First-principles data

We ran r²SCAN on the (110) face of zinc tin antimonide (ZnSnSb$_{2}$) [I$\bar{4}$2d, no. 122] (film 4.4 angstroms in thickness) and found that its surface energy per unit area is 0.46 J/m^2.
We ran GGA-PBEsol on the (111) surface of Mn3Ge [Pm-3m] (8.3 Å film) and found that its surface energy per unit area is 2.15 J/m^2.
We ran GGA-PBE on the (001) surface of theta-Al2O3 [C2/m] (11.0 Å film) and found that its surface energy per unit area is 1.40 J/m^2. Experimentally, Al2O3 (phase not stated) has a mean surface energy of 0.905 J/m² (polycrystal).
When the CuSi$_{2}$P$_{3}$(11$\bar{2}$0) surface [P3m1, no. 156] (film 3.7 angstroms in thickness) is calculated with PET-MAD-S 1.6 (machine-learned potential), the surface energy per unit area is 0.53 J/m^2.
We ran GGA-PBEsol on the (100) surface of MnZnF2Cl2 [Cmmm] (13.6 Å film) and found that its surface energy per unit area is 0.21 J/m^2.
When the L10 iron platinum(110) surface (film 9.5 angstroms in thickness) is calculated with WC (remark: doubtful: it includes the strain energy of another functional's geometry), the surface energy per unit area is 2.50 J/m^2.
When the CoCuGeSi(010) surface [Pmc2$_{1}$, no. 26] (film 5.7 angstroms in thickness) is calculated with PET-OMat-S (machine-learned potential), the surface energy per unit area is 1.32 J/m^2.
When the TiPtSi$_{2}$(010) surface [Pmn2$_{1}$, no. 31] (film 10.9 angstroms in thickness) is calculated with GGA-PBEsol, the surface energy per unit area is 1.80 J/m^2.
We ran GGA-PBE on the ordered Hf$_{0.5}$Ti$_{0.5}$O$_{2}$(001) surface [P2/c, no. 13] (film 7.6 angstroms in thickness) and found that its surface energy per unit area is 1.30 J/m^2.
We ran PBE+D3(BJ) on the ordered InP$_{0.5}$As$_{0.5}$(110) surface [I$\bar{4}$2d, no. 122] (film 4.2 angstroms in thickness) (remark: doubtful: it includes the strain energy of another functional's geometry) and found that its surface energy per unit area is 0.64 J/m^2.
When the cubic germanium telluride(100) surface [Fm$\bar{3}$m, no. 225] (film 6.0 angstroms in thickness) is calculated with GGA-PBEsol (remark: doubtful: the cells may differ in a second way, such as a distortion that only some of them made, so their differences needn't come from the stated change), the surface energy per unit area is 0.19 J/m^2.
When the ordered CdSe$_{0.5}$Te$_{0.5}$(11$\bar{2}$0) surface [P3m1, no. 156] (film 6.7 angstroms in thickness) is calculated with PET-OMAD-S (machine-learned potential), the surface energy per unit area is 0.26 J/m^2.